Zn4SSe2Te (11-20) surface [No. 156], film thickness 10.0 Å
functional: WC
electron affinity (EA): 3.69 eV

Ba3SSe2 [No. 187], neutral interstitial Se, relative to the pure elements, supercell of 36 atoms
functional: PBE
E_form: 0.45 eV

B1 titanium(IV) carbide, neutral vacancy on the Ti sublattice, supercell of 32 atoms
functional: r2SCAN+rVV10
mean density of states in a window of roughly ±0.4 eV centred on E_F: 0.227 states/eV per atom

TiNbCN (11-20) surface [No. 160], film thickness 4.6 Å
functional: PET-MAD-S 1.6 (machine-learned potential)
surface energy γ: 3.35 J/m2

AlN [F-43m], (110) surface, 4.7 Å film
functional: PBE
ionisation energy: 5.16 eV
experimental value: AlN (P63mc): ionisation energy = 9.5 eV (air-exposed epitaxial film, unchanged after sputter and anneal, synchrotron ARUPS)

HfTaTe4 [No. 10]
functional: r2SCAN+D3(BJ)
volume per atom: 28.6 A^3/atom

CdHg2S3 [P3m1], (11-20) surface, 4.2 Å film
functional: PBEsol
surface energy γ: 0.24 J/m2

Pb5S3SeTe (11-20) surface [No. 160], film thickness 4.3 Å
functional: PBEsol
electron affinity (EA): 3.24 eV

MgCdCl4 [C2/m], sheet, 2 layers
functional: optB86b-vdW
electron affinity (EA): 3.96 eV

InGa3S4 [No. 156], Cl at the S position (site 3 of 4), on 1 of 16 sublattice sites
functional: r2SCAN+D3(BJ)
substitution energy: 0.64 eV

Pb6SeSTe4 [Cmmm]
functional: PBE
remark: doubtful: it includes the strain energy of another functional's geometry
excess enthalpy over a mechanical mixture of I4/mmm Pb3SeTe2 and I4/mmm Pb3STe2: 0.592 meV/atom

α-aluminum(III) oxide [No. 167]
functional: LDA
formation enthalpy: -3.51 eV/atom
experimental value: formation enthalpy = -1675.7 kJ/mol (α)